reaction Ru(EtCp)(dmpd)* → Ru(cyclo[C(CHCH3)CHCHCHCH])(dmpd)* + H* on Ru(0001) precovered with 10.1 H per nm², 1.59 nm² cell, dmpd: 2,4-dimethylpentadienyl by harmonic transition-state theory on optB88-vdW//rev-vdW-DF2 (remark: the same calculation in rev-vdW-DF2 missed its lab check on clean surfaces' barriers; the search may have missed a lower arrangement of the layer; any barrier to entering the layer is left out; may be too fast, as any rise to the separated fragments isn't counted) → log10 of the reaction probability per collision from the gas (300 °C, if the layer doesn't block it) 0.0
surface reaction *HBr → *Br + *H on the Mo(110) surface already carrying 3.6 bromine atoms per nm², 1.12 nm² cell by harmonic transition-state theory on r2SCAN+rVV10//rev-vdW-DF2 (remark: the same calculation in rev-vdW-DF2 missed its lab check on clean surfaces' barriers; any barrier to entering the layer is left out; the saddle is mainly another motion than the bond's breaking) → log10 of the reaction probability per collision from the gas (300 °C, if the layer doesn't block it) 0.0